DFT results

* MnCu4P2 (P42/mnm): the learned potential PET-OMATPES, at its own relaxed structure and not DFT's equilibrium volume predicted by a machine-learned interatomic potential 13.34 Å³/atom, MLIP formation energy (MLIP-relaxed structures) -0.171 eV per atom, energy relative to competing phases from a machine-learning potential at its own optimized geometries 60 meV per atom